{"formula": "PtRuGeSi", "sg": "P2₁", "xc": "PET-OMat-S (machine-learned potential)", "heat of formation [eV atom⁻¹]": -0.40}
{"formula": "VTaSe₅", "sg": "Pm", "xc": "PBE", "heat of formation [eV atom⁻¹]": -0.43}
{"formula": "ZrSrC₄", "sg": "C2/m", "xc": "PBEsol", "heat of formation [eV atom⁻¹]": 0.02}
{"formula": "β-quartz germanium(IV) oxide", "xc": "SevenNet-0+D3(BJ) (machine-learned potential)", "heat of formation [eV atom⁻¹]": -1.62, "experimental value": "GeO2 (phase not stated): formation enthalpy = -131.7 kcal/mol, or -1.904 eV/atom (298 K)"}
{"formula": "ordered Mg₀.₇₅Zn₀.₂₅Se", "sg": "Pm3̄m", "xc": "PBE", "remark": "doubtful", "density of electronic states g(E) within roughly 0.2 eV on either side of the Fermi level [states/eV per atom]": 0.059}
{"formula": "Al₂ScLuO₆", "sg": "P2₁/c", "xc": "PBE0+D3(BJ)", "calculated energy band gap [eV]": 5.57}
{"formula": "lead(II) zirconate (PbZrO₃)", "sg": "Pnma", "xc": "r2SCAN", "theoretical density [g/cm^3]": 8.133, "mean nearest-neighbour (NN) spacing [Å]": 2.194, "unit-cell edge length a [Å]": 5.855, "b [Å]": 8.266, "lattice constant c [Å]": 5.845, "shortest Pb–X distance (X any atom) [Å]": 2.540, "experimental value": "PbZrO3 (Pbam): density = 8.3 g/cm³"}
{"formula": "MoNbAl4", "sg": "P2", "case": "at 7.5 GPa", "xc": "PBE", "longest Mo–neighbour distance in the first coordination sphere [Å]": 3.101, "relative change in volume ΔV/V0 [%]": -5.081}
{"formula": "SiS2-type beryllium dichloride", "case": "+3% uniaxial strain along [001]", "xc": "r2SCAN+D3(BJ)", "me* [m0]": 0.63}
{"formula": "SrAl2Si2", "sg": "P-3m1", "case": "-1% uniaxial strain along [0001]", "xc": "CHGNet 0.3.0 (machine-learned potential)", "energy relative to the unstrained structure [meV atom⁻¹]": 0.002, "uniaxial normal stress (compression negative) [GPa]": -0.013}
{"formula": "Ni2GeSi", "sg": "Pmn21", "xc": "PBE", "mean atomic volume [Å³ per atom]": 13.0}
{"formula": "Sn₂VS₆", "sg": "P3̄m1", "xc": "PBE+D3(BJ)", "unit-cell edge length a [Å]": 3.548, "lattice constant c [Å]": 16.96, "theoretical density [g/cm^3]": 4.317, "mean nearest-neighbour (NN) spacing [Å]": 2.509}
{"formula": "Sn5Ge7", "sg": "C2", "case": "-1.5% biaxial strain in the (010) plane", "xc": "r2SCAN", "longest Sn–neighbour distance in the first coordination sphere [Å]": 2.865, "strain component in the direction normal to (010) [%]": 0.963}
{"formula": "stannous sulfide (SnS)", "sg": "P4/nmm", "xc": "rev-vdW-DF2", "calculated minimum direct band gap [eV]": 0.435, "experimental value": "SnS (orthorhombic, Pnma): smallest direct gap = 1.3 eV"}
{"formula": "barium indium tantalate (Ba₂InTaO₆)", "sg": "P4/mmm", "xc": "PBEsol", "unit-cell edge length a [Å]": 4.112, "lattice constant c [Å]": 8.418, "theoretical density [g/cm^3]": 7.774, "mean nearest-neighbour (NN) spacing [Å]": 2.174, "shortest bond length from Ba to its first coordination sphere [Å]": 2.825, "longest Ba–neighbour distance in the first coordination sphere [Å]": 3.064}
{"formula": "HfSiC₂", "sg": "R3m", "case": "+0.5% uniaxial strain along [1-100]", "xc": "PBE", "remark": "doubtful", "harmonic mean of the directional hole effective masses [m0]": 1.127}